{"compound": "surface reaction CCHCHC(C)O_ads → CCHCHCC_ads + O_ads on single-crystal Rh(211)", "method": "harmonic transition-state theory on rev-vdW-DF2", "remark": "this method missed its lab check on barriers", "log10 of the forward rate constant in s⁻¹ (200 °C)": -1.5, "log10 of the forward rate constant in s⁻¹ (300 °C)": 1.1, "log10 of the forward rate constant in s⁻¹ (400 °C)": 3.0, "log10 of the backward rate constant in s⁻¹ (300 °C, per site at unit coverages)": 1.4}
{"compound": "the reaction Co(CH3)Cl* + H* → CoCl* + CH4* on Co(0001)", "method": "harmonic transition-state theory on RPBE//rev-vdW-DF2", "remark": "the saddle is only one stage's, and another may be higher; DFT didn't follow the whole path", "log10 of the forward rate constant in s⁻¹ (200 °C, per site at unit coverages)": 6.8, "log10 of the forward rate constant in s⁻¹ (300 °C, per site at unit coverages)": 8.1, "log10 of the forward rate constant in s⁻¹ (400 °C, per site at unit coverages)": 9.0, "log10 of the backward rate constant in s⁻¹ (300 °C, per site at unit coverages)": 1.1}
{"compound": "the reaction SiClN(CH3)2* → N(CH3)2* + SiCl* on Si-terminated tetragonal MoSi2(112)", "method": "harmonic transition-state theory on r²SCAN+rVV10//rev-vdW-DF2", "remark": "the same calculation in rev-vdW-DF2 missed its lab check on barriers", "log10 of the forward rate constant in s⁻¹ (200 °C)": 11.0, "log10 of the forward rate constant in s⁻¹ (300 °C)": 11.3, "log10 of the forward rate constant in s⁻¹ (400 °C)": 11.6}
{"compound": "decomposition of adsorbed CNCO to adsorbed CN and adsorbed CO on the Ru(10-15) surface", "method": "harmonic transition-state theory on rev-vdW-DF2", "remark": "this method missed its lab check on barriers; no saddle was found on the path", "log10 of the forward rate constant in s⁻¹ (200 °C)": 13.0, "log10 of the forward rate constant in s⁻¹ (300 °C)": 13.1, "log10 of the forward rate constant in s⁻¹ (400 °C)": 13.1, "log10 of the backward rate constant in s⁻¹ (300 °C, per site at unit coverages)": -0.7}
{"compound": "cyclo[C(CHCH3)CHCHCHCHCH]* + * → cyclo[C(CHCH2)CHCHCHCHCH]* + H* over Mo(110)", "method": "harmonic transition-state theory on rev-vdW-DF2", "remark": "this method missed its lab check on barriers", "log10 of the forward rate constant in s⁻¹ (200 °C)": 10.6, "log10 of the forward rate constant in s⁻¹ (300 °C)": 11.0, "log10 of the forward rate constant in s⁻¹ (400 °C)": 11.3, "log10 of the backward rate constant in s⁻¹ (300 °C, per site at unit coverages)": 4.3}
{"compound": "surface reaction Ta(NH3)I3* → TaI3* + NH3* on the N termination of ε-phase TaN(10-11)", "method": "harmonic transition-state theory on optB88-vdW//rev-vdW-DF2", "remark": "the same calculation in rev-vdW-DF2 missed its lab check on barriers; only an estimate, as no saddle converged", "log10 of the forward rate constant in s⁻¹ (200 °C)": 6.7, "log10 of the forward rate constant in s⁻¹ (300 °C)": 8.0, "log10 of the forward rate constant in s⁻¹ (400 °C)": 8.9, "log10 of the backward rate constant in s⁻¹ (300 °C, per site at unit coverages)": 1.8}
{"compound": "reaction cyclo[CH(Si)CHCHCHCH]* → (Cp)* + Si* on Ni-terminated δ-Ni2Si(100) (axes b < a < c)", "method": "harmonic transition-state theory on rev-vdW-DF2", "remark": "this method missed its lab check on barriers", "log10 of the forward rate constant in s⁻¹ (200 °C)": 6.6, "log10 of the forward rate constant in s⁻¹ (300 °C)": 7.9, "log10 of the forward rate constant in s⁻¹ (400 °C)": 8.7}
{"compound": "surface reaction NH2NH_ads → NH2N_ads + H_ads on single-crystal Ir(111)", "method": "harmonic transition-state theory on rev-vdW-DF2", "remark": "this method missed its lab check on barriers", "log10 of the forward rate constant in s⁻¹ (200 °C)": 1.7, "log10 of the forward rate constant in s⁻¹ (300 °C)": 3.8, "log10 of the forward rate constant in s⁻¹ (400 °C)": 5.3, "log10 of the backward rate constant in s⁻¹ (300 °C, per site at unit coverages)": 3.0}
{"compound": "the reaction ScCp2* + H* → Sc(Cp)* + CpH* on Al/Sc-terminated Al3Sc(111)", "method": "harmonic transition-state theory on RPBE//rev-vdW-DF2", "remark": "only an estimate, as no saddle converged", "log10 of the forward rate constant in s⁻¹ (200 °C, per site at unit coverages)": -1.3, "log10 of the forward rate constant in s⁻¹ (300 °C, per site at unit coverages)": 1.2, "log10 of the forward rate constant in s⁻¹ (400 °C, per site at unit coverages)": 3.0, "log10 of the backward rate constant in s⁻¹ (300 °C, per site at unit coverages)": 7.6}
{"compound": "CH3CCH2(ads) → CH2CCH2(ads) + H(ads) on RhAl(110) with mixed Al/Rh termination", "method": "harmonic transition-state theory on rev-vdW-DF2", "remark": "this method missed its lab check on barriers", "log10 of the forward rate constant in s⁻¹ (200 °C)": 9.1, "log10 of the forward rate constant in s⁻¹ (300 °C)": 9.8, "log10 of the forward rate constant in s⁻¹ (400 °C)": 10.2, "log10 of the backward rate constant in s⁻¹ (300 °C, per site at unit coverages)": 8.0}
{"compound": "TiNBr2* → TiBr2* + N* on TiN(100) (N/Ti-terminated)", "method": "harmonic transition-state theory on r²SCAN+rVV10//rev-vdW-DF2", "remark": "the same calculation in rev-vdW-DF2 missed its lab check on barriers", "log10 of the forward rate constant in s⁻¹ (200 °C)": -19.2, "log10 of the forward rate constant in s⁻¹ (300 °C)": -13.6, "log10 of the forward rate constant in s⁻¹ (400 °C)": -9.7, "log10 of the backward rate constant in s⁻¹ (300 °C, per site at unit coverages)": 11.6}
{"compound": "the reaction CH2CHC* → CHCHC* + H* on Mo/N-terminated β-Mo2N(001)", "method": "harmonic transition-state theory on r²SCAN+rVV10//rev-vdW-DF2", "remark": "the same calculation in rev-vdW-DF2 missed its lab check on barriers; the program warned about an electronic state", "log10 of the forward rate constant in s⁻¹ (200 °C)": -3.1, "log10 of the forward rate constant in s⁻¹ (300 °C)": -0.2, "log10 of the forward rate constant in s⁻¹ (400 °C)": 1.8}
{"compound": "reaction Al(CH3)2(Cp)* → Al(CH3)(Cp)* + CH3* on Al-terminated Al3Ta(110)", "method": "harmonic transition-state theory on r²SCAN+rVV10//rev-vdW-DF2", "remark": "the same calculation in rev-vdW-DF2 missed its lab check on barriers; only an estimate, as no saddle converged", "log10 of the forward rate constant in s⁻¹ (200 °C)": 6.9, "log10 of the forward rate constant in s⁻¹ (300 °C)": 7.9, "log10 of the forward rate constant in s⁻¹ (400 °C)": 8.7, "log10 of the backward rate constant in s⁻¹ (300 °C, per site at unit coverages)": 9.5, "log10 of the reaction probability per collision from the gas (300 °C)": 0.0}
{"compound": "surface reaction CH2CO_ads → CHCO_ads + H_ads on single-crystal W(110)", "method": "harmonic transition-state theory on rev-vdW-DF2", "remark": "this method missed its lab check on barriers", "log10 of the forward rate constant in s⁻¹ (200 °C)": 9.1, "log10 of the forward rate constant in s⁻¹ (300 °C)": 9.9, "log10 of the forward rate constant in s⁻¹ (400 °C)": 10.4, "log10 of the backward rate constant in s⁻¹ (300 °C, per site at unit coverages)": 2.4, "log10 of the reaction probability per collision from the gas (300 °C)": 0.0}
{"compound": "the reaction Al(C2H5)3Cl* + NiCl* → Al(C2H5)2Cl* + Ni(C2H5)Cl* on Al/Ni-terminated NiAl(110)", "method": "harmonic transition-state theory on rev-vdW-DF2", "remark": "this method missed its lab check on barriers; only an estimate, as no saddle converged", "log10 of the forward rate constant in s⁻¹ (200 °C, per site at unit coverages)": 13.0, "log10 of the forward rate constant in s⁻¹ (300 °C, per site at unit coverages)": 13.1, "log10 of the forward rate constant in s⁻¹ (400 °C, per site at unit coverages)": 13.1, "log10 of the backward rate constant in s⁻¹ (300 °C, per site at unit coverages)": 4.1}
{"compound": "the reaction C2* → 2 C* on Si-terminated IrSi(011) (axes b < a < c)", "method": "harmonic transition-state theory on RPBE//rev-vdW-DF2", "remark": "a lower path, on which other bonds change too, may exist", "log10 of the forward rate constant in s⁻¹ (200 °C)": -11.8, "log10 of the forward rate constant in s⁻¹ (300 °C)": -7.5, "log10 of the forward rate constant in s⁻¹ (400 °C)": -4.4, "log10 of the backward rate constant in s⁻¹ (300 °C, per site at unit coverages)": 4.4}